First-principles data

r²SCAN gives Sc2Ru3RhAl4 [No. 123] a formation energy per atom of -0.80 eV per atom. an optimally tuned hybrid (PBE-based, with a spin-orbit correction) predicts that CuIn3Se5 [P1] has a theoretical smallest vertical gap minus fundamental gap at the optimally tuned hybrid level of 0.00 eV. r²SCAN gives a (0 0 1)-oriented surface of Pb2MgZn7Sn2O8 [No. 1] (remark: on the MgO side of (001), O next to Mg, H to Mg and O) an Ea(H2O* dissociation, r2SCAN) of 0.24 eV and a H2O dissociation TS energy (r2SCAN) of -0.79 eV. r2SCAN+rVV10 gives a (1 1 2)-oriented surface of ZrTe [No. 109] a specific surface energy of 1.31 J/m2. r2SCAN, against HSE06's band edges predicts that chlorine in an interstitial position (Cl_{i}) in MgHfO3 [No. 33] has a defect donor level below the conduction band edge of 4.30 eV, an acceptor energy level EA measured from the top of the valence band of 2.15 eV and an ionisation energy of the defect's deepest level with respect to the closer band edge of 2.15 eV. r2SCAN+U gives YFe2O5 [Cmc21] an O vacancy formation energy E_vac at the surface of 0.90 eV. r2SCAN+rVV10 predicts that Zn3Sn2Ge5P6 [No. 217] has an average volume per atom of 21.8 Å³ per atom. HSE predicts that Sr4Sm4Ga3AlO16 [No. 1] (remark: 4f levels left out) has a theoretical Eg of 5.44 eV. r²SCAN gives a (1 1 0)-oriented surface of HfZr3O6 [No. 35] a specific surface energy of 1.87 J/m2. r2SCAN+rVV10 predicts that a (10-13)-oriented surface of Sc2ZrN2 [No. 164] has a specific surface energy of 1.77 J/m2. r2SCAN+rVV10 gives CaLaAsTe [No. 131] a formation energy per atom of -1.84 eV per atom. r2SCAN+rVV10 gives HgZn34PtTe36 [No. 8] a crystallographic density Dx of 5.89 g/cm³, a decomposition energy ΔEd (compound minus competing phases) of 30 meV per atom and an E_coh of 2.64 eV per atom. r²SCAN gives a (2 1 0)-oriented surface of MgZn3O4 [No. 31] a specific surface energy of 1.20 J/m2. HSE gives Li2V2Mo3S10 [Cmcm] a theoretical min. direct gap of 1.54 eV. r²SCAN gives NaCu4S3 [No. 166] a crystallographic density Dx of 4.87 g/cm³, a decomposition energy ΔEd (compound minus competing phases) of 9 meV per atom, an E_coh of 3.67 eV per atom and a N(EF) of 0.50 per eV per atom. r²SCAN predicts that a (1 1 1)-oriented surface of Ca2PtSi3 [No. 69] has a WF of 3.86 eV. r²SCAN predicts that Hf3Sn2B3 [No. 187] has a total magnetic moment per atom of 0.00 μ_B/atom. HSE gives SrAs2Te [No. 63] a theoretical Eg of 1.03 eV. r2SCAN+rVV10 gives Ag2Cu2MgCdSi2Te8 [No. 1] a crystallographic density Dx of 5.55 g/cm³, a decomposition energy ΔEd (compound minus competing phases) of 14 meV per atom and an E_coh of 3.22 eV per atom. r²SCAN gives Hf5O9S [No. 29] a bulk elastic modulus of 189 GPa. r2SCAN+rVV10 predicts that Y3NTe3 [No. 14] has a shear modulus of elasticity of 24 GPa and a modulus of elasticity of 62 GPa. r²SCAN predicts that ScGa3 [No. 139] has a shear modulus of elasticity of 59 GPa and a modulus of elasticity of 143 GPa. r2SCAN+rVV10 predicts that Ni2Te3Se [No. 186] has a crystallographic density Dx of 7.40 g/cm³, a decomposition energy ΔEd (compound minus competing phases) of 26 meV per atom, an E_coh of 3.58 eV per atom and a N(EF) of 0.49 per eV per atom. DD-RSH-CAM with spin-orbit coupling predicts that Lu2SeS2 [No. 15] has a theoretical Eg of 3.46 eV.